Relaxed structures from a DFT study of interstitial Si near the interface of SiO2 on Si(001) (model 3)

They can include metastable forms and reference structures, such as a clean host or a free molecule. Learned potentials proposed many of the starting structures, and made any amorphous part.

A periodic cell (H6O69Si134, charge +1, net moment 1 μB), relaxed in r2SCAN:
209
Lattice="10.8886 0 0 0 10.8886 0 0.5359 0.1607 30.0152" pbc="T T T"
O 2.812 8.141 0.143
O 8.314 2.65 0.237
Si 4.421 4.013 0.618
Si 1.667 7.035 0.588
Si 3.943 9.249 0.625
Si 1.288 1.227 0.704
Si 7.262 1.487 0.759
Si 9.421 3.729 0.823
Si 7.445 7.319 0.778
Si 9.142 9.02 0.76
Si 2.851 5.361 1.825
Si 8.318 5.467 1.975
Si 0.101 8.14 1.965
Si 5.582 8.167 1.956
Si 2.844 10.878 1.956
Si 5.677 2.685 2.05
Si 8.32 10.792 2.093
Si 0.062 2.592 2.154
Si 4.224 1.337 3.337
Si 1.501 4.062 3.309
Si 4.222 6.726 3.263
Si 1.457 9.53 3.331
Si 6.968 4.116 3.388
Si 9.713 6.748 3.381
Si 6.846 9.538 3.412
Si 9.642 1.242 3.502
Si 2.855 8.13 4.631
Si 2.861 2.717 4.689
Si 8.298 2.714 4.748
Si 0.175 5.409 4.736
Si 5.56 5.439 4.721
Si 8.287 8.146 4.691
Si 0.153 10.826 4.804
Si 5.54 10.903 4.774
Si 1.502 1.363 6.087
Si 6.918 1.385 6.112
Si 4.207 4.082 6.08
Si 9.681 4.062 6.093
Si 1.52 6.807 6.068
Si 6.929 6.809 6.076
Si 4.173 9.501 6.064
Si 9.632 9.489 6.108
Si 8.304 5.443 7.423
Si 0.136 8.15 7.439
Si 5.563 8.18 7.434
Si 2.842 10.883 7.438
Si 0.141 2.714 7.463
Si 5.569 2.75 7.461
Si 2.866 5.459 7.451
Si 8.292 10.901 7.454
Si 4.195 1.381 8.785
Si 9.65 1.376 8.835
Si 1.5 4.092 8.806
Si 6.943 4.117 8.815
Si 4.219 6.833 8.828
Si 9.664 6.796 8.791
Si 1.471 9.54 8.807
Si 6.906 9.559 8.804
Si 8.289 8.176 10.114
Si 5.543 0.057 10.155
Si 2.871 2.748 10.168
Si 8.293 2.766 10.194
Si 11.025 5.447 10.158
Si 5.597 5.484 10.186
Si 2.844 8.21 10.18
Si 11.021 10.906 10.187
Si 1.513 1.396 11.534
Si 6.863 1.441 11.529
Si 4.232 4.122 11.538
Si 1.495 6.805 11.517
Si 6.962 6.86 11.542
Si 9.615 9.53 11.488
Si 4.184 9.62 11.54
Si 9.676 4.128 11.56
Si 10.962 8.137 12.825
Si 5.585 8.271 12.839
Si 8.21 10.906 12.785
Si 11.067 2.765 12.887
Si 2.894 5.485 12.898
Si 8.327 5.512 12.931
Si 2.852 0.088 12.967
Si 5.551 2.813 12.982
Si 9.589 1.363 14.061
Si 1.419 9.491 14.134
Si 4.272 6.921 14.203
Si 1.558 4.121 14.281
Si 6.964 4.197 14.326
Si 9.672 6.863 14.34
Si 6.878 9.638 14.251
Si 4.19 1.486 14.41
Si 10.881 10.828 15.39
Si 8.384 2.746 15.522
Si 2.82 8.229 15.504
Si 11.097 5.475 15.645
Si 5.739 5.756 15.649
Si 8.29 8.336 15.596
Si 5.585 0.124 15.717
Si 3.032 3.03 15.83
O 1.043 0.987 16.099
Si 10.083 3.724 16.814
Si 1.811 6.657 16.919
Si 3.979 9.714 16.863
Si 9.398 9.887 16.928
Si 7.278 1.288 16.975
Si 4.204 4.684 16.957
Si 6.89 7.245 17.094
Si 0.786 2.071 17.277
O 2.306 2.662 17.321
O 8.353 0.153 17.49
O 3.018 5.692 17.49
H 3.063 10.614 17.621
H 9.587 4.074 18.163
O 1.141 7.381 18.221
O 6.853 2.217 18.311
O 4.973 4.109 18.323
Si 5.373 8.596 18.298
O 10 9.133 18.259
O 11.141 1.231 18.564
O 9.622 6.549 18.83
Si 6.36 3.611 18.926
Si 10.657 7.812 18.936
Si 8.007 6.366 18.962
O 7.493 4.77 19.093
O 6.088 9.853 19.121
O 4.759 7.611 19.48
Si 10.955 1.286 20.165
O 4.833 0.994 20.405
O 7.712 7.065 20.432
O 11.005 8.195 20.47
Si 5.711 10.513 20.544
O 9.386 1.301 20.636
O 0.803 2.649 20.602
O 6.064 3.355 20.619
O 0.715 10.821 20.793
O 3.39 3.106 20.965
Si 4.549 7.853 21.071
Si 4.76 2.358 21.239
O 7.062 10.967 21.277
O 1.663 5.022 21.423
O 4.814 9.435 21.369
Si 10.934 9.488 21.441
Si 1.875 3.407 21.53
O 3.083 7.336 21.498
Si 7.442 4.189 21.605
Si 8.594 0.331 21.684
O 9.366 9.803 21.735
Si 7.145 6.511 21.863
O 5.614 7.009 21.962
Si 2.419 6.125 22.343
O 5.105 2.171 22.797
O 0.786 9.168 22.827
O 1.657 2.788 22.996
O 8.564 1.037 23.132
O 7.192 3.648 23.094
O 3.587 5.281 23.102
O 7.879 6.892 23.258
O 1.435 6.719 23.467
H 1.932 3.246 23.801
Si 6.022 2.909 23.931
Si 0.71 8.064 24.004
O 10.076 7.697 24.339
Si 8.04 0.9 24.654
O 5.159 4.001 24.715
Si 3.878 4.983 24.661
Si 8.665 7.035 24.694
O 6.77 1.895 24.915
O 7.448 10.301 24.869
O 2.586 4.174 25.229
O 1.414 8.646 25.309
O 8.838 5.572 25.387
O 4.126 6.368 25.417
O 9.293 1.284 25.587
O 7.926 7.966 25.802
O 5.455 8.643 25.785
Si 6.947 9.25 25.998
H 2.972 10.505 26.021
O 0.758 2.553 26.17
Si 4.557 7.49 26.506
Si 2.213 9.356 26.523
Si 2.028 3.464 26.588
Si 10.161 2.1 26.683
Si 9.036 5.067 26.928
O 9.363 3.477 27.001
O 3.244 8.223 27.097
O 3.215 2.559 27.195
O 5.425 4.024 27.419
O 6.971 10.054 27.412
O 1.675 4.637 27.627
O 10.266 5.926 27.572
O 5.409 6.706 27.637
O 1.156 9.873 27.633
O 5.39 1.324 27.748
O 7.678 5.335 27.751
O 10.376 1.077 27.917
Si 4.619 2.725 27.983
Si 6.113 5.325 28.123
Si 0.605 5.447 28.532
Si 6.186 11.001 28.485
Si 11.04 10.659 28.629
O 9.918 9.627 29.185
O 1.396 6.652 29.261
O 5.13 10.07 29.283
H 7.695 7.251 29.357
O 7.248 0.825 29.467
H 2.308 2.261 29.642
O 4.381 3.058 29.554
O 10.859 4.416 29.586
O 5.897 5.193 29.727
O 0.919 0.238 29.966

A periodic cell (H6O69Si134, charge +1, net moment 1 μB), relaxed in r2SCAN:
209
Lattice="10.8886 0 0 0 10.8886 0 0.5359 0.1607 30.0152" pbc="T T T"
O 2.809 8.188 0.149
O 8.315 2.696 0.246
Si 4.402 4.095 0.633
Si 1.657 7.096 0.613
Si 3.929 9.307 0.635
Si 1.29 1.279 0.716
Si 7.252 1.552 0.786
Si 9.422 3.771 0.84
Si 7.448 7.369 0.78
Si 9.137 9.083 0.761
Si 2.821 5.403 1.846
Si 5.574 8.204 1.95
Si 2.83 0.028 1.975
Si 8.317 5.511 1.98
Si 0.091 8.196 1.979
Si 5.671 2.758 2.059
Si 8.304 10.836 2.106
Si 0.048 2.617 2.17
Si 4.225 1.377 3.336
Si 1.49 4.082 3.323
Si 4.219 6.756 3.265
Si 6.976 4.154 3.405
Si 9.713 6.781 3.386
Si 1.454 9.562 3.352
Si 6.84 9.559 3.416
Si 9.636 1.264 3.519
Si 2.85 8.146 4.639
Si 2.854 2.733 4.696
Si 0.164 5.425 4.742
Si 5.554 5.463 4.727
Si 8.278 8.16 4.696
Si 5.531 0.034 4.771
Si 8.292 2.731 4.761
Si 0.145 10.843 4.82
Si 1.503 1.37 6.095
Si 6.914 1.387 6.114
Si 4.206 4.089 6.08
Si 9.68 4.069 6.102
Si 1.518 6.81 6.071
Si 6.927 6.817 6.085
Si 4.172 9.511 6.067
Si 9.628 9.491 6.113
Si 8.296 5.436 7.43
Si 11.016 8.14 7.439
Si 5.557 8.179 7.439
Si 2.837 10.879 7.443
Si 0.137 2.709 7.467
Si 5.559 2.743 7.458
Si 2.859 5.452 7.451
Si 8.283 10.892 7.455
Si 4.196 1.367 8.787
Si 9.65 1.355 8.831
Si 1.502 4.075 8.808
Si 6.941 4.09 8.812
Si 4.218 6.814 8.824
Si 9.662 6.78 8.796
Si 1.468 9.521 8.802
Si 6.906 9.543 8.81
Si 8.28 8.147 10.121
Si 2.865 2.721 10.172
Si 8.286 2.727 10.19
Si 5.592 5.449 10.175
Si 11.02 5.417 10.155
Si 2.837 8.18 10.171
Si 5.542 10.925 10.156
Si 11.012 10.872 10.181
Si 1.507 1.351 11.524
Si 6.875 1.393 11.542
Si 4.241 4.082 11.537
Si 9.67 4.083 11.547
Si 1.497 6.765 11.509
Si 6.955 6.807 11.536
Si 9.617 9.49 11.492
Si 4.183 9.582 11.522
Si 10.955 8.077 12.819
Si 5.568 8.213 12.815
Si 8.21 10.841 12.809
Si 11.049 2.708 12.87
Si 2.901 5.447 12.887
Si 8.316 5.446 12.923
Si 2.843 10.919 12.948
Si 5.563 2.767 12.983
Si 9.584 1.314 14.078
Si 1.419 9.424 14.119
Si 1.557 4.06 14.23
Si 4.264 6.887 14.207
Si 6.877 9.52 14.247
Si 6.963 4.152 14.348
Si 9.666 6.784 14.326
Si 4.2 1.407 14.375
Si 10.882 10.747 15.374
Si 2.791 8.165 15.525
Si 8.363 2.672 15.553
Si 11.1 5.394 15.606
Si 8.272 8.198 15.623
Si 3.055 2.98 15.743
Si 5.751 5.751 15.65
Si 5.571 10.891 15.672
O 1.089 0.861 16.08
Si 10.119 3.634 16.782
Si 7.249 1.131 16.93
Si 4.205 4.631 16.876
Si 1.782 6.564 16.92
Si 3.988 9.616 16.884
Si 9.4 9.763 16.894
Si 0.843 2.002 17.198
O 2.354 2.598 17.241
Si 6.92 7.13 17.223
O 3.009 5.612 17.459
O 8.343 10.902 17.453
H 3.105 10.537 17.656
O 4.984 3.981 18.159
H 9.786 3.987 18.178
O 9.98 9.001 18.24
O 6.706 1.939 18.254
O 1.078 7.215 18.254
Si 5.398 8.532 18.349
O 0.338 1.204 18.526
O 7.571 4.405 18.776
Si 6.305 3.385 18.854
Si 10.596 7.681 18.949
O 9.55 6.434 18.965
Si 7.981 5.966 19.052
O 5.988 9.853 19.182
O 4.86 7.521 19.555
Si 10.972 1.3 20.099
O 5.908 3.182 20.406
O 9.379 1.308 20.489
O 10.948 8.153 20.478
O 0.754 2.65 20.624
Si 5.642 10.477 20.627
O 4.66 0.86 20.693
O 7.699 6.107 20.681
O 0.67 10.816 20.76
O 3.317 3.056 21.044
Si 4.623 7.718 21.139
O 7.051 0.131 21.249
Si 4.761 2.394 21.224
O 1.62 5.032 21.389
Si 10.927 9.478 21.387
O 3.102 7.319 21.501
O 4.944 9.281 21.505
Si 8.582 0.457 21.587
Si 1.824 3.413 21.556
O 9.304 9.826 21.663
O 5.59 6.756 22.045
Si 7.019 6.005 22.126
Si 2.371 6.124 22.314
Si 7.647 8.761 22.452
O 5.261 2.477 22.769
O 6.977 4.538 22.764
O 0.719 9.217 22.809
O 1.511 2.88 23.044
O 8.671 1.081 23.051
O 3.499 5.286 23.116
O 7.911 6.948 23.253
O 1.376 6.758 23.412
Si 6.169 3.453 23.687
H 1.907 3.295 23.819
Si 0.715 8.107 23.985
O 10.074 7.757 24.34
Si 8.088 1.219 24.56
O 7.168 2.55 24.57
O 5.263 4.305 24.708
Si 3.88 5.126 24.672
Si 8.661 7.172 24.777
O 7.231 10.785 24.971
O 2.666 4.251 25.297
O 4.049 6.575 25.344
O 1.443 8.683 25.273
O 9.367 1.42 25.513
O 8.734 5.738 25.494
O 7.936 8.291 25.683
O 5.45 8.811 25.72
Si 6.894 9.528 25.955
H 2.895 10.633 25.957
O 0.771 2.673 26.193
Si 4.557 7.648 26.45
Si 2.192 9.462 26.488
Si 2.05 3.558 26.63
Si 10.176 2.204 26.673
O 9.345 3.563 27
Si 8.994 5.143 27.005
O 3.272 8.392 27.091
O 3.184 2.611 27.267
O 5.356 4.131 27.419
O 5.428 6.815 27.536
O 6.945 10.133 27.453
O 1.677 4.745 27.647
O 10.235 5.997 27.624
O 1.099 9.94 27.574
O 5.41 1.42 27.732
O 7.638 5.377 27.831
O 10.348 1.153 27.89
Si 4.612 2.801 28.001
Si 6.052 5.43 28.118
Si 6.162 0.204 28.513
Si 0.594 5.516 28.567
Si 11.021 10.737 28.605
O 9.913 9.708 29.189
O 1.369 6.729 29.29
O 5.088 10.173 29.299
H 7.705 7.301 29.358
O 7.226 0.897 29.497
O 4.418 3.103 29.58
O 10.866 4.455 29.6
H 2.342 2.355 29.707
O 5.785 5.336 29.715
O 0.949 0.317 29.908

A periodic cell (H6O69Si134, charge +1, net moment 1 μB), relaxed in r2SCAN:
209
Lattice="10.8886 0 0 0 10.8886 0 0.5359 0.1607 30.0152" pbc="T T T"
O 2.822 8.196 0.151
O 8.32 2.717 0.263
Si 1.67 7.105 0.617
Si 3.94 9.318 0.633
Si 1.292 1.305 0.71
Si 4.411 4.074 0.656
Si 9.15 9.102 0.749
Si 7.261 1.577 0.818
Si 9.432 3.792 0.845
Si 7.458 7.388 0.776
Si 2.833 5.407 1.846
Si 2.834 0.044 1.963
Si 8.322 5.53 1.978
Si 0.1 8.21 1.974
Si 5.585 8.217 1.95
Si 5.677 2.761 2.094
Si 8.319 10.846 2.109
Si 0.055 2.634 2.174
Si 4.226 1.377 3.345
Si 1.499 4.094 3.325
Si 4.229 6.765 3.262
Si 1.463 9.575 3.345
Si 6.986 4.175 3.41
Si 9.72 6.795 3.383
Si 6.851 9.571 3.416
Si 9.647 1.276 3.521
Si 2.858 8.157 4.631
Si 2.86 2.742 4.698
Si 0.17 5.437 4.738
Si 5.561 5.477 4.73
Si 8.286 8.171 4.695
Si 5.538 0.038 4.773
Si 8.3 2.743 4.759
Si 0.155 10.853 4.818
Si 1.51 1.379 6.095
Si 6.921 1.397 6.109
Si 4.214 4.098 6.077
Si 9.688 4.079 6.098
Si 1.526 6.82 6.063
Si 6.936 6.828 6.084
Si 4.179 9.515 6.063
Si 9.637 9.501 6.109
Si 8.303 5.444 7.425
Si 2.865 5.461 7.444
Si 0.135 8.148 7.433
Si 5.563 8.186 7.435
Si 2.845 10.885 7.438
Si 8.29 10.901 7.448
Si 0.143 2.718 7.463
Si 5.567 2.751 7.453
Si 4.204 1.374 8.78
Si 9.655 1.362 8.824
Si 1.508 4.083 8.8
Si 6.948 4.096 8.806
Si 4.224 6.821 8.817
Si 9.67 6.786 8.789
Si 1.476 9.526 8.795
Si 6.912 9.552 8.802
Si 11.026 5.423 10.148
Si 8.286 8.153 10.109
Si 5.548 10.931 10.148
Si 2.871 2.726 10.16
Si 8.291 2.732 10.183
Si 5.597 5.455 10.165
Si 2.844 8.185 10.164
Si 11.018 10.877 10.169
Si 1.514 1.354 11.509
Si 6.88 1.396 11.535
Si 4.246 4.086 11.523
Si 9.678 4.085 11.537
Si 1.503 6.772 11.501
Si 6.962 6.813 11.522
Si 9.621 9.496 11.478
Si 4.189 9.59 11.513
Si 10.959 8.087 12.804
Si 5.577 8.222 12.801
Si 8.22 10.845 12.8
Si 11.055 2.703 12.856
Si 2.904 5.445 12.874
Si 8.322 5.449 12.906
Si 2.846 10.924 12.939
Si 5.561 2.769 12.968
Si 9.598 1.31 14.074
Si 1.414 9.438 14.109
Si 1.563 4.049 14.215
Si 4.27 6.892 14.181
Si 6.888 9.525 14.237
Si 6.969 4.146 14.322
Si 9.675 6.787 14.303
Si 4.197 1.415 14.367
Si 10.883 10.748 15.393
Si 8.372 2.675 15.533
Si 2.784 8.161 15.491
Si 11.1 5.384 15.572
Si 5.754 5.74 15.61
Si 8.289 8.2 15.605
Si 5.585 10.91 15.654
Si 3.041 2.972 15.75
O 1.072 0.862 16.121
Si 10.11 3.648 16.775
Si 4.21 4.632 16.846
Si 3.984 9.626 16.826
Si 7.264 1.145 16.923
Si 1.778 6.551 16.879
Si 9.402 9.751 16.91
Si 0.821 2.011 17.235
Si 6.95 7.093 17.179
O 2.337 2.608 17.251
O 3.016 5.617 17.426
O 8.336 10.895 17.449
H 3.127 10.517 17.661
O 5.015 4.014 18.128
H 9.727 4.036 18.147
O 6.737 1.971 18.245
O 1.049 7.178 18.201
Si 5.405 8.496 18.223
O 9.97 8.98 18.254
O 11.186 1.239 18.564
Si 6.306 3.403 18.863
O 7.557 4.443 18.907
O 9.529 6.434 19.019
Si 10.604 7.66 18.96
Si 7.951 6.018 19.103
O 5.987 9.767 19.14
O 4.806 7.455 19.403
Si 10.891 1.205 20.141
O 5.831 3.155 20.38
O 9.297 1.123 20.501
O 11.059 8.088 20.458
Si 5.663 10.444 20.549
O 4.676 0.807 20.654
O 7.566 6.337 20.687
O 0.679 10.736 20.729
O 0.628 2.546 20.762
Si 4.476 7.606 20.943
O 3.233 2.935 21.006
Si 4.709 2.349 21.197
O 3.006 7.119 21.312
O 7.015 10.794 21.314
O 4.788 9.22 21.378
Si 10.93 9.401 21.389
O 1.554 4.881 21.532
Si 8.578 0.182 21.614
Si 1.77 3.262 21.633
O 9.342 9.647 21.641
O 5.531 7.006 22.071
Si 6.986 6.165 22.182
Si 2.345 6.027 22.335
O 6.796 4.628 22.627
O 5.21 2.457 22.736
O 0.803 9.17 22.788
O 8.683 0.876 23.053
O 1.614 2.694 23.131
O 3.572 5.314 23.117
Si 5.137 8.85 23.251
O 1.437 6.736 23.444
O 7.733 6.964 23.366
Si 6.153 3.47 23.593
H 1.969 3.179 23.884
Si 0.702 8.075 23.97
O 10.061 7.696 24.232
O 7.24 2.583 24.381
Si 8.095 1.21 24.513
O 5.273 4.238 24.706
Si 3.929 5.119 24.684
Si 8.622 7.215 24.715
O 7.174 10.844 25.019
O 2.68 4.29 25.303
O 1.362 8.635 25.309
O 4.176 6.558 25.37
O 9.355 1.463 25.485
O 8.718 5.811 25.519
O 8.011 8.393 25.654
O 5.498 8.817 25.885
H 2.899 10.553 25.9
Si 6.954 9.57 26.017
O 0.782 2.699 26.181
Si 4.574 7.625 26.536
Si 2.166 9.42 26.476
Si 10.174 2.236 26.644
Si 2.058 3.581 26.63
O 9.361 3.605 26.977
Si 9.003 5.189 26.997
O 3.238 8.341 27.089
O 3.197 2.635 27.263
O 5.382 4.132 27.442
O 7.03 10.175 27.511
O 10.248 6.026 27.637
O 5.409 6.804 27.647
O 1.12 9.968 27.576
O 5.413 1.419 27.732
O 1.686 4.761 27.652
O 10.346 1.172 27.856
O 7.659 5.392 27.859
Si 4.623 2.804 28.008
Si 6.082 5.415 28.167
Si 6.18 0.225 28.535
Si 0.601 5.532 28.57
Si 11.024 10.768 28.587
O 9.921 9.735 29.18
O 1.382 6.741 29.297
O 5.105 10.171 29.292
H 7.706 7.319 29.356
O 7.204 0.942 29.536
O 4.431 3.093 29.59
O 10.877 4.468 29.605
H 2.345 2.391 29.711
O 5.837 5.298 29.764
O 0.941 0.359 29.894

A periodic cell (H6O69Si134, charge +2), relaxed in r2SCAN:
209
Lattice="10.8886 0 0 0 10.8886 0 0.5359 0.1607 30.0152" pbc="T T T"
O 2.812 8.243 0.187
O 8.327 2.767 0.261
Si 1.672 7.143 0.633
Si 1.33 1.327 0.699
Si 4.443 4.142 0.675
Si 7.485 7.433 0.706
Si 9.194 9.163 0.659
Si 3.909 9.379 0.662
Si 7.25 1.654 0.824
Si 9.469 3.814 0.826
Si 2.834 5.439 1.865
Si 8.335 5.572 1.944
Si 5.6 8.241 1.908
Si 2.815 0.075 2.025
Si 0.089 8.256 1.979
Si 5.682 2.82 2.137
Si 8.321 10.872 2.067
Si 0.047 2.616 2.172
Si 4.235 6.802 3.243
Si 1.491 4.095 3.304
Si 4.23 1.41 3.357
Si 7.005 4.227 3.408
Si 9.713 6.825 3.365
Si 1.443 9.598 3.363
Si 6.857 9.588 3.375
Si 9.622 1.288 3.509
Si 2.848 8.168 4.64
Si 2.842 2.756 4.708
Si 0.155 5.441 4.72
Si 5.552 5.509 4.731
Si 8.269 8.185 4.689
Si 5.539 0.043 4.762
Si 8.285 2.76 4.766
Si 0.122 10.863 4.835
Si 1.508 6.816 6.047
Si 1.488 1.387 6.088
Si 6.905 1.399 6.098
Si 4.2 4.114 6.062
Si 9.678 4.088 6.089
Si 6.918 6.846 6.079
Si 4.171 9.525 6.051
Si 9.61 9.503 6.107
Si 5.536 2.745 7.447
Si 8.275 5.442 7.421
Si 2.838 5.455 7.446
Si 10.996 8.134 7.429
Si 5.535 8.187 7.444
Si 2.821 10.88 7.436
Si 11.006 2.715 7.47
Si 8.258 10.896 7.456
Si 4.173 1.369 8.771
Si 9.626 1.35 8.816
Si 1.483 4.073 8.797
Si 6.917 4.086 8.786
Si 4.192 6.811 8.807
Si 9.636 6.777 8.78
Si 1.447 9.513 8.776
Si 6.881 9.544 8.803
Si 10.979 5.4 10.145
Si 8.246 8.132 10.118
Si 2.833 2.704 10.17
Si 8.248 2.713 10.174
Si 5.555 5.428 10.158
Si 2.796 8.162 10.16
Si 10.981 10.849 10.164
Si 5.507 10.915 10.152
Si 1.467 1.324 11.5
Si 6.843 1.379 11.523
Si 4.208 4.061 11.521
Si 9.629 4.055 11.524
Si 1.449 6.745 11.486
Si 6.914 6.777 11.511
Si 9.588 9.469 11.479
Si 4.137 9.564 11.494
Si 10.91 8.043 12.818
Si 5.506 8.173 12.78
Si 8.182 10.826 12.791
Si 10.991 2.66 12.853
Si 2.832 5.407 12.859
Si 8.263 5.402 12.903
Si 2.789 10.882 12.932
Si 5.52 2.733 12.97
Si 9.547 1.278 14.097
Si 1.368 9.395 14.113
Si 1.495 4.002 14.196
Si 4.172 6.856 14.156
Si 6.832 9.483 14.174
Si 4.147 1.362 14.34
Si 6.921 4.101 14.332
Si 9.614 6.723 14.3
Si 10.817 10.675 15.405
Si 2.726 8.126 15.521
Si 8.189 8.144 15.549
Si 8.316 2.624 15.577
Si 11.034 5.308 15.582
Si 5.638 5.693 15.559
Si 5.519 10.822 15.602
Si 2.975 2.91 15.715
O 1.008 0.724 16.202
Si 10.097 3.542 16.808
Si 4.113 4.575 16.816
Si 7.171 1.034 16.882
Si 1.694 6.501 16.886
Si 3.946 9.59 16.852
Si 9.308 9.657 16.879
Si 6.779 7.086 17.069
O 2.309 2.521 17.216
Si 0.807 1.902 17.291
O 2.927 5.556 17.407
O 8.269 10.817 17.413
H 3.069 10.542 17.587
O 4.882 3.895 18.075
O 6.531 1.785 18.181
H 9.82 3.954 18.198
O 0.946 7.099 18.21
O 9.865 8.883 18.221
Si 5.305 8.479 18.342
O 7.512 4.21 18.41
O 0.376 1.186 18.684
Si 6.213 3.273 18.728
Si 7.827 5.797 18.71
O 9.382 6.308 18.856
Si 10.453 7.535 18.912
O 5.952 9.739 19.209
O 4.632 7.49 19.475
Si 10.928 1.091 20.25
O 7.145 5.927 20.162
O 5.865 3.138 20.294
O 9.315 0.969 20.532
O 10.811 7.933 20.453
O 4.663 0.813 20.678
Si 5.565 10.369 20.659
O 0.579 10.54 20.809
O 0.669 2.389 20.952
O 3.263 2.979 20.98
Si 4.458 7.651 21.083
Si 4.739 2.362 21.166
O 6.969 10.802 21.346
Si 10.83 9.2 21.433
O 2.966 7.162 21.481
O 4.746 9.211 21.457
Si 8.504 0.15 21.661
Si 1.836 3.214 21.724
O 1.541 4.833 21.691
Si 6.918 5.982 21.737
O 9.193 9.487 21.818
O 5.517 6.761 21.929
O 8.128 6.919 22.297
Si 2.378 5.998 22.45
O 6.957 4.582 22.534
O 5.254 2.527 22.698
O 0.587 8.931 22.856
O 8.74 0.82 23.085
Si 8.074 8.342 23.084
O 1.816 2.606 23.215
O 3.629 5.257 23.154
Si 6.245 3.508 23.53
O 1.548 6.698 23.655
H 2.241 3.089 23.931
Si 1.033 8.134 24.184
O 7.304 2.595 24.334
Si 8.156 1.245 24.53
O 5.457 4.333 24.676
Si 4.07 5.148 24.7
O 2.064 9.053 24.998
O 7.279 10.896 25.114
Si 9.1 7.647 25.181
O 10.693 7.887 25.199
O 2.88 4.267 25.363
O 4.239 6.598 25.383
O 9.432 1.541 25.459
O 8.8 6.093 25.618
O 5.777 8.746 25.771
O 0.836 2.785 26.106
Si 7.072 9.659 26.149
O 8.376 8.69 26.2
H 3.236 10.907 26.22
Si 2.489 9.669 26.447
Si 4.738 7.696 26.469
Si 10.248 2.326 26.598
Si 2.077 3.67 26.625
O 9.448 3.711 26.924
Si 9.011 5.274 27.021
O 3.483 8.526 27.074
O 3.081 2.71 27.441
O 1.204 10.012 27.4
O 5.251 4.242 27.46
O 1.615 4.907 27.544
O 6.901 10.274 27.621
O 5.353 1.534 27.727
O 5.492 6.888 27.656
O 10.449 1.25 27.811
O 7.628 5.312 27.839
O 10.16 6.111 27.822
Si 4.557 2.897 28.051
Si 6.067 5.468 28.162
Si 11.157 10.817 28.463
Si 6.071 0.36 28.581
Si 0.596 5.585 28.588
O 10.056 9.803 29.12
O 1.399 6.774 29.325
H 7.722 7.331 29.296
O 4.978 10.349 29.364
O 7.109 1.07 29.575
O 10.983 4.455 29.629
O 1.137 0.389 29.746
O 4.477 3.135 29.652
H 2.42 2.524 29.846
O 5.85 5.361 29.775
